Simulation summary

At the TPSSh level, In3GaS4 (space group Cm) (-1% biaxial strain in the (100) plane) shows a calculated energy band gap of 1.8 eV.
At the DSH level, Ca2SeF2 (space group P-3m1) shows a calculated energy band gap of 5.1 eV.
At the HSE06 level, ScWN3 (space group R3c) (on the lattice of YWN3) shows a calculated energy band gap of 2.4 eV.
At the PBEsol+D3(BJ) level, SnTe2 (tin ditelluride) (space group P-3m1) shows a calculated energy band gap of 0.0 eV.
At the HISS level, Sc5RuPd4 (space group P4/mmm) shows a calculated energy band gap of 0.0 eV.
According to PBEsol+D3(BJ), In3Al3Se2Te4 (space group Cm) has a calculated energy band gap of 1.2 eV.
According to HSE06, FePt3Cd2 (space group P4/mmm) has a calculated energy band gap of 0.0 eV.
At the CAM-B3LYP level, Hg3SSe2 (space group P3m1) shows a calculated energy band gap of 2.2 eV.